Calculated properties

formula, symmetry, system, theory, remark, result
the gas-phase dissociation GaMe(iBu) → Ga(iBu) + CH3, -, -, B2GP-PLYP-D3(BJ)//ωB97X-D3(BJ), not checked against measurements, energy required to break the bond at T = 0 K 1.45 eV
"MeNH2 adsorbed on Ru(0001), with a quarter layer of O in hcp hollows (2×2)", -, "coverage 0.99 per nm², intact", r2SCAN+rVV10 in VASP, not checked against measurements, binding energy to the surface (negative if bound) -1.78 eV
POF₃* dissociation to PF₂O* + F* at the (111) surface of rhodium, -, -, rev-vdW-DF2, not checked against measurements, reaction energy for separately adsorbed reactants and products -0.58 eV
"P21/c ZrO₂ with 6.25% of the cations replaced by Sc, charge-balanced by O vacancies at 1.56% site concentration", -, "clamped to the polar phase's (111) plane at +1% biaxial strain, in its own lowest orientation, one quasi-random Zr30Sc2O63 cell", LDA, not checked against measurements, minimum pseudocubic lattice parameter 4.907 Å; median of the three pseudocubic lattice parameters 5.041 Å; longest pseudocubic lattice parameter 5.272 Å
amorphous oxide of In and Zn in the atomic ratio 1:3, -, "O atom (bonded to 4 Zn; 3.67 Å from the defect) at interstitial H (charge -1; as a hydroxyl; nearest metals In at 2.4 Å, Zn at 2.5 Å, Zn at 2.6 Å, Zn at 2.8 Å and Zn at 2.9 Å)", HSE06 on r2SCAN geometries, "such values missed their lab check; a learned potential made the glass; it may ionize in a larger cell; metals trap two of the electrons, and in HSE06 such forms are almost never as stable as charge +1; includes a lasting rearrangement of the glass", oxygen-17 quadrupolar coupling C_Q -1.75 MHz
RuSi, Pm3̄m, "H bound to the Ru vacancy, H next to 1 Ru and 4 Si", RPBE on rescaled r2SCAN geometries, not checked against measurements, "interstitial H–vacancy binding energy without zero-point correction (positive = attractive) 0.90 eV; Eb(H–vacancy) for interstitial H (positive = bound, incl. r²SCAN ZPE) 0.93 eV"
gas-phase reaction SiCpMe3 → SiMe3 + Cp, -, -, PBE0-D3(BJ), -, "minimum Si-C distance to the leaving ligand in the reactant 1.923 Å; r_max(Si–C), leaving ligand, reactant 3.583 Å; overall Wiberg-Mayer bond order between the leaving ligand and the rest of the complex 0.86; relaxed force constant of the breaking bond 218 N/m; net charge on the dissociating ligand in the undissociated reactant from Bader analysis -0.71 e; electronic dissociation energy to unrelaxed fragments 376 kJ/mol"
"initially bare TiN(100), after adsorbing 5.6 H per nm²", -, 0.71 nm² cell, r2SCAN+rVV10, "a rebuilt layer, which a real surface needn't reach", "⟨q_Bader⟩, added H, CN_N = 1 0.36 e; mean H-N bond length for added H bonded to 1 N 1.019 Å"
low-density a-InGaZnO₄ (ρ = 5.24 g/cm³), -, "H atom (neighbours Zn at 1.74 Å (which has 3 O), Zn at 1.76 Å (4 O); nearest O at 2.39 and 2.49 Å) with the most spin in its sphere at interstitial H (charge 0; as H on metal; nearest metals Zn at 1.7 Å, Zn at 1.8 Å, In at 3.0 Å, Zn at 3.1 Å and Ga at 3.5 Å)", r2SCAN, a learned potential made the glass; the structure isn't a minimum in HSE06; this form is never the stable one in HSE06, A_iso(¹H) 728 MHz; ¹H hyperfine interaction along the principal axis of weakest coupling 726 MHz; principal ¹H hyperfine coupling constant of intermediate magnitude 727 MHz; ¹H hyperfine coupling tensor principal component (largest in magnitude) 731 MHz
the gas-phase dissociative ionization e⁻ + Mo(CO)2 → Mo(CO)⁺ + CO + 2 e⁻, -, -, PBE0-D3(BJ)//ωB97X-D3(BJ), not checked against measurements; a ground state's spin is unsure, 0 K thermochemical threshold energy 8.34 eV
the reaction CH3NCH* → CH3N* + CH* on Si-terminated TiSi(210) (axes b < c < a), -, -, RPBE//rev-vdW-DF2, -, "ETS − EIS, with the adsorbed reactant as initial state 0.94 eV"
aqueous ligand substitution [WF₆(H₂O)] + F⁻ → [WF₇]⁻ + H₂O, -, -, ωB97M-V/SMD//B3LYP-D4 with 12 explicit outer waters, this method missed its lab check; the method's mean absolute error on like measurements is 1.8 log units; a species often fell apart among outer waters, log K for binding at 25 °C 5.0; ΔrG° at 25 °C -28.7 kJ/mol
amorphous SiO₂ surface with an OH density of 4.1 nm⁻², -, "reaction O-[C5H15N2Si]* + HfCl4 → O-HfCl3* + [C5H15N2Si]Cl at a full inhibitor layer of tris(dimethylamino)(methyl)silane (bound by SiMe(NMe2)3 + H* → SiC5H15N2* + C2H7N; 1.4 per nm²), 1.45 nm² cell", r2SCAN+rVV10, an unconfirmed saddle; one patch of a glass that a learned potential made; other bonds change too; the slab has a lower form, TS bond length of the reacting Si–Cl pair 2.33 Å; TS bond length of the reacting Hf–O pair 2.34 Å; TS bond length of the reacting Si–O pair 1.95 Å; TS bond length of the reacting Hf–Cl pair 2.63 Å
single Mo adatom on Cu(111) with 0.25 ML Pt substituted into the top layer, -, -, transition-state theory on RPBE with r2SCAN+rVV10's prefactor, not checked against measurements; the added element's arrangement is assumed, single-path hopping rate in the most favourable direction at 25 °C 7.1e+07 s⁻¹; single-path hopping rate in the most favourable direction at 100 °C 5.4e+08 s⁻¹; single-path hopping rate in the most favourable direction at 250 °C 5.4e+09 s⁻¹; single-path hopping rate in the most favourable direction at 400 °C 1.9e+10 s⁻¹
one Mo atom on free-standing monolayer 1H-WS2 with one S vacancy in the upper face, -, where it lands from above, r2SCAN+rVV10, -, QTAIM charge of Mo 0.54 e; Mo magnetic moment (Hirshfeld) 1.94 Bohr magnetons; total magnetic moment 2 Bohr magnetons; shortest molybdenum–tungsten distance 2.63 Å
amorphous TiO₂ surface with an OH density of 4.1 nm⁻², -, "tetraisopropoxohafnium adsorbed, 1.46 nm² cell", optB88-vdW//r2SCAN+rVV10, not checked against measurements; one patch of a glass that a learned potential made, non-dissociative adsorption energy (negative if bound) -3.02 eV
single Sn atom on unsupported 1H-phase MoTe₂ monolayer with one substitutional O at an upper-face Te site, -, -, rev-vdW-DF2 on r2SCAN+rVV10 geometries, the same calculation in r2SCAN+rVV10 missed its lab check, "E_sheet + E_free atom − E_sheet+atom at the most stable site 1.56 eV; ΔETS for atom permeation, referenced to the gas-phase atom 0.75 eV; energy relative to an adatom on the pristine sheet at its deepest site -0.39 eV; energy at the top of the pass-through path measured from the adatom state on the pristine monolayer 1.93 eV"
"Si0.5Ge0.5(100)-(2×1), with one F on each dimer atom", -, "etch step H(g) → H (on the site's own Si), with the surface's Ge-Si parted (the first reaction of H• near the Si-Ge dimer bond of (*Ge)2(*GeF)SiF), at a site where one Si atom starts bonded to F at 1.59, Ge at 2.38, Ge at 2.39, Ge at 2.46 Å, 1.22 nm² cell", HSE06-D3(BJ)//r2SCAN+rVV10 with a ωB97M-V cluster correction, not checked against measurements; its electronic state is in doubt; one random arrangement of the alloy, energy change from the separated reactants to the product -1.33 eV
reaction Ta((CH3)3CN)(N(CH3)2)3(g) + 2 SiHCl3(g) → TaSi2(s) + CH3C(CH2)CH3(g) + 2 CH3NCH2(g) + 2 HCN(g) + 3/2 H2(g) + 6 HCl(g), -, -, CCSD(T) with measured sublimation enthalpies and rev-vdW-DF2's formation energy of the solid, -, enthalpy of reaction at 298 K 9.75 eV
D0a Pt₃Nb, -, "r2SCAN structure, axes a < c < b", PBEsol + Boltzmann transport with a constant mean free path, the same calculation in r2SCAN missed its lab check; so anisotropic that a polycrystal's value can lie far from the mean, "ordinary RH at 295 K (H ∥ a, low-field limit, negative if electron-like) 1.93 ×10⁻¹⁰ m³/C; ordinary low-field Hall coefficient RH for B ∥ b at 295 K (negative for electrons) 5.07 ×10⁻¹⁰ m³/C; low-field ordinary Hall coeff. (295 K, B ∥ c, n-type negative) 2.06 ×10⁻¹⁰ m³/C; directional mean of the ordinary Hall coefficient for ωcτ ≪ 1 at 295 K (RH < 0 for electrons) 3.02 ×10⁻¹⁰ m³/C"
an O vacancy in amorphous In-Zn oxide (In:Zn = 1:5), -, 150-atom sample no. 2, HSE06, a learned potential made the glass; not checked against measurements; a lower path may be missing, long-range Em from the lowest-energy site in the +2 charge state 1.79 eV
diamond cubic Si, Fd3̄m, "C interstitial defect paired with substitutional As (Cᵢ–As(Si)), charge 0, spin 1/2, about Cs symmetry, nucleus: Si with 3 Si at 2.31 to 2.37 Å and 1 As at 2.34 Å, 3.36 Å from the atom with the most spin, mean of 2 alike", HSE06, sensitive to the k-mesh, ∫(ρ↑ − ρ↓) dV over the atom's Voronoi cell 0.039 electrons; atomic s spin population ρs (PAW sphere) 0.004 electrons; local p-channel spin population (PAW-sphere projection) 0.017 electrons
amorphous Al2O3 with 7.2 OH per nm², -, "reaction O-[C3H9Si]* + MoOF4 → O-MoOF3* + [C3H9Si]F at a full inhibitor layer of (dimethylamino)trimethylsilane (bound by SiMe3(NMe2) + H* → SiC3H9* + C2H7N; 2.7 per nm²), less one molecule per cell,, 1.11 nm² cell", optB88-vdW//r2SCAN+rVV10, not checked against measurements; one patch of a glass that a learned potential made; the slab has a lower form, "energy of the adsorbed products relative to the separated reactants -1.74 eV; reaction energy to the fully separated products, referenced to the separated reactants -0.86 eV"
amorphous In-Ga-Zn oxide (In:Ga:Zn = 5:1:6), -, "O atom (bonded to 1 In, 1 Ga and 2 Zn; 2.74 Å from the defect) at an O vacancy holding one H (charge +1; as H on metal; the missing O was bonded to 2 In and 2 Zn; nearest metals Zn at 1.9 Å, In at 2.0 Å, In at 2.2 Å, Zn at 2.4 Å and Zn at 3.0 Å)", r2SCAN, "not checked against measurements; a learned potential made the glass; without the cell's charged background, about 0.2 eV higher per unit of positive charge; with the core hole its sign may differ", "O 1s binding energy shift in the initial-state approximation, relative to the O mean in the pristine film 0.60 eV; O 1s binding energy shift in the initial-state approximation, relative to the same atom without the defect 0.22 eV"
amorphous In-Ga oxide (In:Ga = 1:1), -, "Ga atom (bonded to 5 O; to 4 O without the defect; 3.80 Å from the defect) at an O vacancy holding one H (charge +1; as H on metal; the missing O was bonded to 2 In and 1 Ga; nearest metals In at 1.8 Å, In at 2.0 Å, Ga at 2.8 Å, In at 3.6 Å and Ga at 3.7 Å)", HSE06 on r2SCAN geometries, such values missed their lab check; a learned potential made the glass; includes a lasting rearrangement of the glass, quadrupole interaction constant C_Q of the ⁷¹Ga nucleus 18.5 MHz
aqueous half-reaction [Co(OH)4(H2O)2]⁻ + e⁻ ⇌ [Co(OH)4]²⁻ + 2 H2O, -, -, ωB97M-V/C-PCM//B3LYP-D4 with no outer waters and a literature proton hydration energy, the same calculation in ωB97M-V/SMD missed its lab check, standard reduction potential vs. SHE 0.57 V
gaseous Bi(OMe)2, -, name: dimethoxobismuth, binary-encounter-Bethe (BEB) theory on Hartree-Fock orbitals with an ωB97M-V threshold, not checked against measurements, maximum total EI cross section 12.9 Å²; electron impact energy at maximum σ_ion 76 eV
wurtzite GaN with 8.33% Ca and 4.17% Ta on the cation sublattice, -, "stress-free, one quasi-random Ga42Ca4Ta2N48 cell", r2SCAN, not checked against measurements, static relative permittivity εr normal to c at constant strain 10.29; static relative permittivity εr along c at constant strain 11.45
atomic C on the Si-terminated C54-TiSi2(111) surface, -, "axes a < b < c, 1.5 C atoms/nm², most stable site", RPBE on rescaled rev-vdW-DF2 geometries, the same calculation in rev-vdW-DF2 missed its lab check on pure metals; the clean surface is partly reconstructed; a host atom moved far off its site, reaction energy ΔE for CH₄(g) + * → C* + 2 H₂(g) (negative if exothermic) 1.91 eV
the reaction Mo(N(CH3)2)4* → Mo(N(CH3)2)3* + N(CH3)2* on Mo(110) precovered with 4.6 O per nm², -, 1.75 nm² cell, rev-vdW-DF2, "this method missed its lab check on clean surfaces' barriers; the barrier may be too high, as the path starts above the reactants' lowest state; the saddle has no imaginary mode on a rigid slab", "ETS − EIS, with the adsorbed reactant as initial state 0.36 eV; transition-state energy referenced to the vapour-phase reactant -3.23 eV; transition-state energy relative to that on the clean surface, both referenced to the gas phase 0.73 eV"
"amorphous multicomponent oxide with In, Ga and Zn cations in a mole ratio of 1:1:2", -, "In atom (bonded to 5 O; 2.73 Å from the defect) at interstitial H (charge +1; as a hydroxyl; nearest metals Ga at 2.5 Å, Zn at 2.6 Å, Zn at 2.6 Å, Ga at 2.7 Å and In at 2.7 Å)", HSE06 on r2SCAN geometries, "such values missed their lab check, which had only other elements; a learned potential made the glass; the sign means little, as η is near 1", ¹¹⁵In nuclear quadrupole coupling constant (C_Q) 224 MHz
the reaction Mo(NH)F2* → MoF2* + NH* on Mo/N-terminated β-Mo2N(001), -, -, r2SCAN+rVV10//rev-vdW-DF2, this method puts whole depositions too far uphill, reaction energy for separately adsorbed reactants and products 0.25 eV